First-principles data

crystal, symmetry, case, method, remark, result
monoclinic Y2HfTiO7, Cm, "biaxial ε∥ = -3%, (010) plane", SevenNet-l3i5+D3(BJ) (machine-learned potential), -, "energy relative to the unstrained cell 13.16 meV/atom; mean in-plane stress, positive in tension -4.495 GPa"
tetragonal HfCoNiSi2, I-4m2, [100]–[001] shear strain: +1.5%, PET-OMat-S (machine-learned potential), -, energy relative to the unstrained cell 0.948 meV/atom; shear stress 1.480 GPa
orthorhombic lead monoselenide, Cmcm, +1.2% [100] uniaxial strain, GFN1-xTB (tight binding), doubtful: it relaxed to a cell whose proportions differ from the given one's by over 8%, "energy relative to the unstrained cell 0.706 meV/atom; uniaxial stress, positive in tension 0.753 GPa"
Cd4Hg2SSe5, P3m1, "+1.6% biaxial strain in the (11-20) plane, other dimensions held", Stillinger-Weber (force field), -, "energy relative to the unstrained cell 5.567 meV/atom; mean in-plane stress, positive in tension 1.968 GPa"
MoSTe, -, "2D sheet, ε = +2% along the shortest lattice translation, zero transverse strain", PBEsol+D3(BJ), -, "energy relative to the unstrained cell 4.468 meV/atom; uniaxial stress, positive in tension 2.236 N/m"
monoclinic MgScGaSnN4, Pm, "ε_biax = +3.6% in the (100) plane, all other strains zero", PW91, -, "energy relative to the unstrained cell 31.81 meV/atom; mean in-plane stress, positive in tension 9.307 GPa"
tetragonal SRO327, I4/mmm, -0.75% [110] uniaxial strain, SevenNet-l3i5 (machine-learned potential), -, "energy relative to the unstrained cell 0.288 meV/atom; uniaxial stress, positive in tension -0.919 GPa"
rhombohedral AlIn3O6, R3, "biaxial ε∥ = -2.4%, (11-20) plane", SevenNet-l3i5 (machine-learned potential), -, "energy relative to the unstrained cell 11.71 meV/atom; mean in-plane stress, positive in tension -6.751 GPa"
ScIn2GaO6, R3, +2% biaxial strain in the (0001) plane, MACE-MPA-0 (machine-learned potential), -, "energy relative to the unstrained cell 9.551 meV/atom; mean in-plane stress, positive in tension 6.253 GPa"
trigonal In4PSb3, P3m1, "biaxial ε∥ = -1.6%, (0001) plane", PET-OMAD-S (machine-learned potential), -, "energy relative to the unstrained cell 4.748 meV/atom; mean in-plane stress, positive in tension -1.482 GPa"
trigonal In2GaAlN4, P3m1, "biaxial ε∥ = -0.8%, (0001) plane", MACE-MPA-0 (machine-learned potential), -, "energy relative to the unstrained cell 1.438 meV/atom; mean in-plane stress, positive in tension -2.142 GPa"
trigonal GaAlNP, P3m1, "biaxial ε∥ = +0.8%, (0001) plane", SevenNet-l3i5 (machine-learned potential), -, "energy relative to the unstrained cell 0.903 meV/atom; mean in-plane stress, positive in tension 1.191 GPa"
ZrSi2N4, R3m, "+3.6% biaxial strain in the (0001) plane, other dimensions held", GFN1-xTB (tight binding), doubtful: it relaxed to a cell whose proportions differ from the given one's by over 8%, "energy relative to the unstrained cell 33.30 meV/atom; mean in-plane stress, positive in tension 13.48 GPa"
cubic zinc aluminum sulfide, Fd-3m, -0.8% [110] uniaxial strain, PET-OMat-S (machine-learned potential), -, "energy relative to the unstrained cell 0.484 meV/atom; uniaxial stress, positive in tension -1.024 GPa"
rhombohedral Ge2Si3, R3m, "ε_biax = +2.4% in the (0001) plane, all other strains zero", MACE-MPA-0 (machine-learned potential), -, "energy relative to the unstrained cell 14.58 meV/atom; mean in-plane stress, positive in tension 4.268 GPa"
orthorhombic Pb11Bi, Pmm2, +0.8% [001] uniaxial strain, DFT (PBEsol), "doubtful: the k-mesh, or the interpolation on it, may be too coarse", "energy relative to the unstrained cell 0.399 meV/atom; uniaxial stress, positive in tension 0.495 GPa"